PtNiSi₂ (Pmn2₁), -1.5% uniaxial strain along [010] by vdW-DF-cx => mean density of states in a window of roughly ±0.2 eV centred on EF 0.284 states/eV per atom, E_strained − E_unstrained 2.013 meV atom⁻¹, tension-positive uniaxial stress -3.020 GPa
PtPb₂ (P3̄m1), on the lattice of PtSb2 by LDA => mean density of states in a window of roughly ±0.2 eV centred on EF 0.455 states/eV per atom, mean Fermi speed 11.51 10⁵ m/s
NbTiSi₄ (F222), at 2.5 GPa by SCAN => mean density of states in a window of roughly ±0.2 eV centred on EF 0.241 states/eV per atom
Ge2Fe2O5 (P-3m1) by LDA => mean density of states in a window of roughly ±0.2 eV centred on EF 0.646 states/eV per atom, near-EF spin polarization -38.09 %, largest local magnetic moment (spin contribution) 3.164 Bohr magnetons
AgTe₂Se (I4/mmm) by LDA (remark: doubtful) => mean density of states in a window of roughly ±0.2 eV centred on EF 0.501 states/eV per atom
hexagonal Ni₂In (P6₃/mmc), at 4 GPa by r²SCAN => mean density of states in a window of roughly ±0.2 eV centred on EF 0.632 states/eV per atom
TiF (titanium(I) fluoride) (Fm3̄m), at 10 GPa by PBEsol => mean density of states in a window of roughly ±0.2 eV centred on EF 0.995 states/eV per atom
TiAl₂ (I4/mmm) by LDA => mean density of states in a window of roughly ±0.2 eV centred on EF 0.492 states/eV per atom, mean Fermi speed 4.632 10⁵ m/s